Computed values

HSE gives an O vacancy near the SiO2/Si3N4 interface (z = 1.5 Å into a-SiO2 (z = 0 at interface 1), bonding neighbors: 2 Si, EF = 0 at the a-Si3N4 VBM, O2 molecules as chemical potential reference) (remark: one site in one model; the carrier is trapped on other atoms nearby; not checked against measurements) a defect formation energy in charge state +1 of 5.89 eV.

PBEsol ΔSCF on r2SCAN+rVV10 geometries gives an N atom (in BClH2N; bonded to 2 H and B; donating an H bond to N) of the adsorbed product of the step N-BCl2* + NH3 → N-BCl(NH2)* + HCl (earlier: BCl3 binds at N-H and loses Cl as HCl) on β-Si3N4(0001) surface with 6.0 NH2 and 6.0 NH groups per nm² (adsorption density 0.67 nm⁻²) (remark: not checked against measurements; the product may have lower forms) a XPS chemical shift of N 1s vs. N bonded to 3 H in NH3(g) of -3.02 eV.

a collision-limit estimate on PBE0-D3(BJ) gives the gas-phase reaction TaOCl3 → TaOCl2 + Cl (remark: not checked against measurements) a log₁₀ of the upper-bound high-pressure-limit rate coefficient in s⁻¹ at 200 °C of -34.3, a log₁₀ of the upper-bound high-pressure-limit rate coefficient in s⁻¹ at 300 °C of -25.4 and a log₁₀ of the upper-bound high-pressure-limit rate coefficient in s⁻¹ at 400 °C of -19.1.

r2SCAN ΔSCF on r2SCAN+rVV10 geometries predicts that a C atom (bonded to 3 H and C; one of 2 alike) of intact adsorbed 3-hexyne on 0.25 ML O(hcp)/Ru(0001)-(2×2) (adsorption density 0.99 nm⁻²) (remark: its lab check passed, but had no case like this) has a C 1s binding energy (referenced to the Fermi level, calibrated to one measured line) of 284.36 eV.

optB88-vdW//rev-vdW-DF2 gives the reaction 2/3 Ru3(CO)12(g) + 6 SiH2I2(g) → Ru2Si3(s) + 3 SiI4(g) + 8 CO(g) + 6 H2(g) (remark: this method missed its lab check, putting depositions too far uphill) a ΔE_elec of reaction of 3.22 eV, a ΔG at 200 °C with each gas at 1 bar of -3.41 eV, a ΔG at 300 °C with each gas at 1 bar of -4.66 eV and a ΔG at 400 °C with each gas at 1 bar of -5.89 eV.

rev-vdW-DF2 gives cyclo[CH2CH2CH2CH2CH]* → cyclo[CH2CH2CH2CHCH]* + H* on Co(0001) (remark: not checked against measurements) a ΔE_rxn (species adsorbed separately) of -0.40 eV.

ωB97M-V//r2SCAN+rVV10 with a CCSD(T) cluster correction gives the etch step (*Si)3SiH + F2(g) → (*Si)3SiF + HF(g) (F2 replacing H) on Si(111) with one H bonded to every outermost Si atom (1.15 nm² slab cell) (remark: not checked against measurements) an energy of the separated products relative to the separated reactants of -6.75 eV, an energy of reaction from the isolated reactants to the adsorbed products, without desorption of -6.86 eV and a desorption energy of the volatile product of 0.11 eV.

LAK on r2SCAN geometries gives a Ga atom (bonded to 5 O; 3.99 Å from the defect) at an O vacancy holding one H (charge +1; as H on metal; the missing O was bonded to 3 Ga; nearest metals Ga at 1.8 Å, Ga at 2.0 Å, Ga at 2.0 Å, Zn at 3.2 Å and Ga at 3.4 Å) in amorphous Ga-Zn-O with Ga:Zn = 5:1 (remark: such values missed their lab check; a learned potential made the glass; includes a lasting rearrangement of the glass) a nuclear quadrupole coupling constant C_Q of ⁷¹Ga of 19.7 MHz.

r2SCAN+rVV10 on rescaled rev-vdW-DF2 geometries predicts that substitutional S at the Nb site 1.2 Å below the Si-terminated NbSi2(10-12) surface (S moves off-site on relaxation) (remark: the same calculation in rev-vdW-DF2 missed its lab check on pure metals; metastable, as the impurity lies lower away from the site) has an E_sub (S from H2S(g) − H2(g), Nb to Nb(s)) of 1.78 eV and an energy change on moving the impurity to this site from an equivalent site 4.1 Å below the surface of -2.59 eV.

CCSD(T)//ωB97X-D3(BJ) predicts that the gas-phase dissociation TiCpCl2 → TiCl2 + Cp (remark: not checked against measurements) has an energy required to break the bond at T = 0 K of 4.29 eV.

CCSD(T)//PBE0-D3(BJ) predicts that the gas-phase reaction InCl2(OtBu) → InCl2(OH) + Me2C=CH2 (remark: not checked against measurements) has a ΔH_298K for the reaction of 64.8 kJ/mol.

a collision-limit estimate on ωB97M-V//PBE0-D3(BJ) predicts that the gas-phase reaction Si(NMe2)3(OiPr) → Si(NMe2)3 + OiPr (remark: not checked against measurements) has a log₁₀ of the upper-bound high-pressure-limit rate coefficient in s⁻¹ at 200 °C of -36.4, a log₁₀ of the upper-bound high-pressure-limit rate coefficient in s⁻¹ at 300 °C of -26.4 and a log₁₀ of the upper-bound high-pressure-limit rate coefficient in s⁻¹ at 400 °C of -19.3.

HSE predicts that the point defect Y_Zr in zircon (ZrSiO4) (global-minimum configuration found for each charge state) (remark: the supercell may bias an open shell's anisotropy; not checked against measurements) has a slope of the defect formation energy versus biaxial strain in the (001) plane (tensile positive) for charge state 0 of -139 meV/%, a dE_f/dε for uniaxial stress ∥ [100] (ε > 0 in tension, q = 0, min. over orientations) of -72 meV/% and a maximum ∂E_form/∂ε over orientations, uniaxial tension along [100] with lateral relaxation, charge state 0 of -61 meV/%.

transition-state theory on ωB97M-V//r2SCAN+rVV10 gives HfCl4 adsorbed on a full inhibitor layer of benzotriazole (bound by benzotriazole + OH* → C6H4N3* + H2O; 2.1 per nm²), less one molecule per cell, on a-SiO2 with a surface OH coverage of 4.1 per nm² (in-plane cell area 1.45 nm²) (remark: not checked against measurements; one patch of a glass that a learned potential made; the reference layer relaxed to a lower form; the slab has a lower form; with estimated vibrations) an Arrhenius activation energy of molecular desorption at 250 °C of 1.54 eV, a lg(k_des/s⁻¹), molecular desorption, T = 150 °C of -1.3, a lg(k_des/s⁻¹), molecular desorption, T = 250 °C of 2.2 and a lg(k_des/s⁻¹), molecular desorption, T = 350 °C of 4.6.

r2SCAN on HSE06 geometries gives Sn on Ga's site next to a vacancy of Ga in wurtzite GaN (P63mc) (charge -1, spin 1/2, about C1 symmetry, nucleus: N with 4 Ga at 1.94 to 1.96 Å, 2.97 Å from the atom with the most spin, the higher in isotropic coupling's size of 2 such) (remark: in a test radical the isotropic part was over 25% off the all-electron value) an isotropic part of the nitrogen-14 hyperfine tensor of 5.69 MHz and a dipolar hyperfine coupling T of ¹⁴N (A∥ = A_iso + 2T) of 2.29 MHz.

scalar-relativistic PBE0 predicts that the Ne–Ru pair (neutral atoms, isolated) (head-on approach along the lowest potential curve found, at the stated c.m. energy) (remark: not checked against measurements) has a closest-approach distance at 1 eV of 2.069 angstrom, a closest-approach distance at 3 eV of 1.770 angstrom, a closest-approach distance at 10 eV of 1.451 angstrom, a closest-approach distance at 30 eV of 1.191 angstrom, a closest-approach distance at 100 eV of 0.914 angstrom and a closest-approach distance at 300 eV of 0.682 angstrom.

r2SCAN-D4//ωB97X-D3(BJ) gives the gas-phase dissociative ionization e⁻ + GeMeCl2 → GeCl2 + CH3⁺ + 2 e⁻ (remark: not checked against measurements) a 0 K thermochemical threshold energy of 11.39 eV.

PBEsol on r2SCAN+rVV10 geometries predicts that a shorted MFM stack of CoAl(110)/o-Hf0.5Zr0.5O2(001) (Pca21)/CoAl(110) (8 cation planes thick, ordered alloy, CsCl-type CoAl strained to fit the film, abrupt single-domain model, polarization counted from cubic fluorite, polarized from bottom to top, with one O moved from the film's outermost layer into the electrode at the top interface, one per 79 Å², neutral cell) (remark: not checked against measurements; the electrode is strained by up to 6.9%; an unfinished lab check has two electrodes in the wrong order) has an energy cost of moving the O atom from the film into the electrode of 2.67 eV.

r2SCAN+rVV10 gives HfI4 adsorbed on a full inhibitor layer of butanethiol (bound by BuSH + OH* → C4H9S* + H2O; 3.3 per nm²) on a-HfO2 with a surface OH coverage of 6.7 per nm² (in-plane cell area 1.19 nm²) (remark: one patch of a glass that a learned potential made) a d_min(Hf_molecule–S_inhibitor) of 2.59 angstrom, a Hf height of the precursor above the pristine layer's top heavy atom of -0.8 angstrom and a net QTAIM (Bader) charge of the adsorbed species of -0.04 e.

r2SCAN on HSE06 geometries predicts that the point defect C_i in cubic gallium arsenide (charge 0, spin 1, about Cs symmetry, nucleus: Ga with 1 C at 1.97 Å and 3 As at 2.43 to 2.54 Å, 1.97 Å from the atom with the most spin, the higher in isotropic coupling's size of 2 such) has a ∫(ρ↑ − ρ↓) dV over the atom's Voronoi cell of 0.020 electrons.

r2SCAN+rVV10 predicts that lone lithium atom on a free-standing one-layer 1T-PtS2 membrane with one missing S atom in the top face (at the top of the penetration barrier) has a z (mid-plane of the sheet = 0) of -0.20 angstrom, a Bader partial charge of lithium of 0.83 e, a Hirshfeld-partitioned spin magnetization on Li of 0.02 μ_B, a total magnetic moment of 1 μ_B, a minimum Li–Pt separation of 2.20 angstrom and a minimum Li–S separation of 2.29 angstrom.

harmonic transition-state theory on RPBE//rev-vdW-DF2 predicts that the elementary step N2H4* → 2NH2* on the Ni(111) surface has a log10(kf/s⁻¹) at 200 °C of 9.3, a log10(kf/s⁻¹) at 300 °C of 10.1, a log10(kf/s⁻¹) at 400 °C of 10.7, a log10(k_rev/s⁻¹) at 300 °C, per site at unit coverages of -2.7 and a log10 of the reactive sticking probability at 300 °C of -4.1.

r2SCAN+rVV10 gives the 7-cation-layer rutile (P42/mnm) SnO2(001) slab in vacuum (uncovered surfaces) (remark: this method missed its lab check) a cation layer 1–2 spacing change vs. bulk (layer 1 at surface, avg. of both sides) of -18.5 %, a cation layer 2–3 spacing change vs. bulk (layer 1 at surface, avg. of both sides) of 10.1 % and a cation layer 3–4 spacing change vs. bulk (layer 1 at surface, avg. of both sides) of -2.6 %.

harmonic transition-state theory on RPBE//rev-vdW-DF2 gives dissociation of adsorbed CHNH into CNH* and H* on Al-terminated Al3Ti(110) a log10(kf/s⁻¹) at 200 °C of 4.7, a log10(kf/s⁻¹) at 300 °C of 6.3, a log10(kf/s⁻¹) at 400 °C of 7.4 and a log10(k_rev/s⁻¹) at 300 °C, per site at unit coverages of 10.1.

r²SCAN predicts that Ge substituting for N at the (111) coherent twin boundary in boron nitride (BN) (No. 216) (rotational twin, defect charge q = -1) (remark: not checked against measurements) has a dopant segregation energy at the site closest to the fault plane, taken from the side of the polar fault with the lower dopant energy, negative values meaning segregation is favored of -0.152 eV.

r2SCAN-D4/SMD//B3LYP-D4 gives the aqueous cleavage of the Si-O bond of Si(OH)-O at a corner of the prism Si6O9, on the edge between its two triangles, whose other corners bear H (a cluster model of SiO2) by HF (3 added explicit waters, c(etchant) = 1 mol/L, along the associative path) (remark: this method missed its lab check) a relative Gibbs energy of the pre-reactive complex (25 °C, separated reactants as zero) of 19.8 kJ/mol, a ΔG‡(TS1) vs. separated reactants (Si–F formation, 25 °C) of 43.2 kJ/mol, a Gibbs free energy of the first intermediate (adduct) relative to the separated reactants at 25 °C of 35.9 kJ/mol, a G_rel of the 2nd TS (2 H transfers, T = 25 °C, zero at isolated reactants) of 55.7 kJ/mol, a ΔG(separated reactants → adduct Int2) at 25 °C of 54.0 kJ/mol and a ΔG‡ for Si-O bond cleavage via TS3 measured from the separated reactants at 25 °C of 59.8 kJ/mol.

rev-vdW-DF2 predicts that an ordered monolayer of the phosphonic acid C8H19O3P (R-PO(OH)2 → RPO3* + H2, R = octyl) on bare Cu(111) (remark: not checked against measurements; a small difference, which magnifies errors; at one density or more, includes a rearrangement of the surface) has a differential reaction energy per molecule from 4.55 to 5.21 molecules/nm² (negative = favorable) of 0.3 eV.

scalar-relativistic r2SCAN predicts that the Xe–Au pair (neutral atoms, isolated) (lowest-energy electronic solution found, interaction potential in units of the bare nucleus–nucleus Coulomb energy) (remark: not checked against measurements) has a screening function Φ(R = 1.5 Å) of 0.000997, a screening function Φ(R = 1.6 Å) of 0.000698, a screening function Φ(R = 1.8 Å) of 0.000331, a screening function Φ(R = 2 Å) of 0.000146, a screening function Φ(R = 2.2 Å) of 5.74e-05 and a screening function Φ(R = 2.4 Å) of 1.73e-05.

r²SCAN predicts that an O atom (bonded to 1 In and 2 Ga; 3.05 Å from the defect) at an O vacancy holding one H (charge +1; as H on metal; the missing O was bonded to 1 In, 1 Ga and 2 Zn; nearest metals In at 2.0 Å, Zn at 2.3 Å, Zn at 2.4 Å, Ga at 2.7 Å and Zn at 3.5 Å) in non-crystalline In–Ga–Zn oxide with [In]:[Ga]:[Zn] = 1:1:2 (remark: not checked against measurements; a learned potential made the glass; includes a lasting rearrangement of the glass; without the cell's charged background, about 0.2 eV higher per unit of positive charge; with the core hole its sign may differ) has an initial-state oxygen 1s core-electron binding energy minus its mean value in the film without defects of 0.67 eV and an initial-state O 1s core-level shift (CLS) from the same atom's binding energy in the pristine structure of -0.10 eV.

PBE0-D3(BJ) gives the gas-phase reaction ZnClI → ZnCl + I a Zn-I bond distance to the departing ligand in the reactant complex of 2.384 angstrom, a total Wiberg-Mayer bond order to the dissociating ligand of 0.63, a relaxed force constant of the breaking bond of 192 N/m, a net Bader charge on the leaving group in the reactant of -0.38 e and a bond snapping energy (electronic, unrelaxed fragments) of 345 kJ/mol.

r2SCAN-D4//ωB97X-D3(BJ) predicts that the electron-induced dipolar dissociation of gaseous ReOF into O⁻ and ReF⁺ (remark: not checked against measurements) has a 0 K thermochemical threshold energy of 13.63 eV.

ωB97M-V/SMD//B3LYP-D4 predicts that the aqueous cleavage of the Si-B bond of Si(OH)3-BH3⁻ (a cluster model of boron-doped silicon) by HF2⁻ (3 further explicit waters, etchant at 1 mol/L, direct path with no adduct) (remark: this method missed its lab check; continuum solvation is poor at so high a charge) has a ΔE‡_elec(gas) contribution to ΔG‡ (25 °C) of 237.3 kJ/mol, a continuum solvation component of the Gibbs free energy barrier at 25 °C of -202.1 kJ/mol, a vibrational zero-point term in the activation Gibbs energy at T = 25 °C of 15.1 kJ/mol, a thermal enthalpy term in the activation free energy at 25 °C of -4.0 kJ/mol and a -TΔS term in the Gibbs free energy barrier at 25 °C of 59.9 kJ/mol.